Σ51 (117)[1-10] symmetric tilt grain boundary in fluorite CoSi2 | RPBE (remark: not checked against measurements; may include another fault beside the boundary; a lower structure may exist; may depend on the cell's size) | specific grain boundary energy 0.905 J m-2
the (10-13)[1-210] symmetric tilt grain boundary in hcp Ru | PBEsol (remark: the same calculation in r2SCAN missed its lab check) | specific grain boundary energy 0.802 J m-2
Σ21 (4-21)[11-2] symmetric tilt grain boundary in CsCl-type RhAl | r2SCAN (remark: not checked against measurements) | interfacial energy of the grain boundary 1.694 J m-2 | excess volume per area, ΔV/A 0.46 Å
(50-54) twin grain boundary in WC-structure TaN | r2SCAN (remark: not checked against measurements; a lower structure may exist) | specific grain boundary energy 2.505 J m-2 | GB excess volume per unit area 0.55 Å
the Σ9 (111)/(-1-15)[1-10] asymmetric tilt grain boundary in fcc Ag | PBEsol (remark: the same calculation in r2SCAN missed its lab check; may depend on the cell's size) | specific grain boundary energy 0.503 J m-2
the Σ65 (810)[001] symmetric tilt grain boundary in fcc Cu | PBEsol (remark: the same calculation in r2SCAN missed its lab check; a lower structure may exist; sensitive to the k-points; may depend on the cell's size) | specific grain boundary energy 0.820 J m-2
rock-salt TiN Σ3 (55-1)/(117)[1-10] asymmetric tilt grain boundary | PBEsol (remark: not checked against measurements; a lower structure may exist) | specific grain boundary energy 2.086 J m-2
Σ3 (111)[1-10] symmetric tilt grain boundary in CsCl-type IrAl | RPBE (remark: not checked against measurements) | specific grain boundary energy 1.298 J m-2